With r2SCAN meta-GGA, we obtain for NbSiP (space group P4/nmm, No. 129) a mean atomic volume of 15 Å³/atom.

Calculations on TiGeSi (space group Fdd2, No. 43) with r2SCAN meta-GGA yield a mean atomic volume of 15 Å³/atom.

With r2SCAN meta-GGA, we obtain for LaTiGe₃ (space group P6₃/mmc, No. 194) a mean atomic volume of 20 Å³/atom.

Calculations on La₇Cu₁₆SnO₃₂ (space group P1, No. 1) with HSE06 hybrid DFT yield a mean atomic volume of 12 Å³/atom.

Calculations on Cu₂GaAlTe₄ (space group I-4, No. 82) with r2SCAN+rVV10 yield a mean atomic volume of 27 Å³/atom.

With r2SCAN meta-GGA, we obtain for BaCa₇Mn₁₅BeP₁₆ (space group Cm, No. 8) a mean atomic volume of 20 Å³/atom.

With r2SCAN meta-GGA, we obtain for Ni₄Cu₂Be₃Si₃ (space group P6₃/mmc, No. 194) a mean atomic volume of 11 Å³/atom.

With r2SCAN meta-GGA, we obtain for ZnGe(BO₃)₂ (space group R-3, No. 148) a mean atomic volume of 9 Å³/atom.

Calculations on Ta₄W₁₈SbP (space group P4mm, No. 99) with DFT (PBEsol) yield a mean atomic volume of 16 Å³/atom.

Calculations on Ca₅H₂Si₂O₈ (space group P2₁/c, No. 14) with r2SCAN meta-GGA yield a mean atomic volume of 14 Å³/atom.

With r2SCAN+U, we obtain for MgV₂Si₄O₁₀(OH)F (space group P1, No. 1) a mean atomic volume of 12 Å³/atom.

Calculations on Cu₂HfCl₆ (space group R-3, No. 148) with HSE06+D3 yield a mean atomic volume of 22 Å³/atom.